Simulation summary

a shorted capacitor of wurtzite AlN (0001) between Pt(111) electrodes, 8 cation planes thick, fcc Pt strained to fit the film, abrupt single-domain model, with 1 N added for each outermost cation at its top interface, polarized away from the top interface
functional: r2SCAN+rVV10
remark: not checked against measurements; an electrode reconstructed
film-center-to-bulk ratio of out-of-plane polarization: 99 %

a shorted capacitor of wurtzite Al0.67Sc0.33N (0001) between Ru(0001) electrodes, 8 cation planes thick, ordered alloy with zigzag chains of the rarer cation, hcp Ru strained to fit the film, abrupt single-domain model, with 1/3 N removed for each outermost cation at its top interface, polarized toward the top interface
functional: r2SCAN+rVV10
remark: not checked against measurements
film-center-to-bulk ratio of out-of-plane polarization: 98 %

tetragonal P4mm PbZr$_{0.5}$Ti$_{0.5}$O$_3$(001) ferroelectric capacitor with Ni(001) electrodes under short-circuit boundary conditions, single domain, 17 cation planes ending in PbO, alloy in an ordered configuration, fcc Ni strained to the film's lattice
functional: r2SCAN+rVV10
remark: not checked against measurements; an interface reacted
film-center-to-bulk ratio of out-of-plane polarization: 100 %

TiN/o-HfO$_2$/TiN stack in short circuit ((001)-oriented Pca2_1 film, N-terminated (111) electrodes), 8 cation layers, rock-salt TiN strained to match the film, abrupt interfaces, single domain, polarization referenced to cubic fluorite
functional: r2SCAN+rVV10
remark: not checked against measurements; an electrode reconstructed
film-center-to-bulk ratio of out-of-plane polarization: 127 %

wurtzite-phase Al$_{0.67}$Sc$_{0.33}$N (0001) layer between two grounded Ti-terminated TiN (111) contacts, 8 cation planes thick, ordered alloy with zigzag chains of the rarer cation, rock-salt TiN strained to fit the film, abrupt single-domain model, with 1/3 H added for each outermost cation at its top interface, polarized away from the top interface
functional: r2SCAN+rVV10
remark: not checked against measurements; the electrode is strained by up to 5.6%
film-center-to-bulk ratio of out-of-plane polarization: 106 %

parallel-plate capacitor of wurtzite-type Al$_{0.75}$Y$_{0.25}$N(0001) with both Ni(111) plates grounded, thickness 8 cation planes, cation-ordered alloy (zigzag chains of the less abundant cation), fcc-Ni strained in plane to the ferroelectric, atomically sharp interfaces, monodomain
functional: r2SCAN+rVV10
remark: not checked against measurements
film-center-to-bulk ratio of out-of-plane polarization: 101 %

ZrB$_2$/o-HfO$_2$/ZrB$_2$ stack in short circuit ((001)-oriented Pca2_1 film, Zr-terminated (0001) electrodes), MFM stack with abrupt interfaces, single-domain FE of 8 cation layers, AlB$_2$-type ZrB$_2$ strained to the FE lattice, P counted from nonpolar cubic fluorite
functional: r2SCAN+rVV10
remark: not checked against measurements
film-center-to-bulk ratio of out-of-plane polarization: 91 %

a shorted capacitor of polar (Pca21) ZrO2 (111) between Ru(0001) electrodes, 6 cation planes thick, hcp Ru strained to fit the film, abrupt single-domain model, polarization counted from cubic fluorite, with 1/2 O added and 1/2 H added for each outermost cation at its top interface, polarized away from the top interface
functional: r2SCAN+rVV10
remark: not checked against measurements
film-center-to-bulk ratio of out-of-plane polarization: 97 %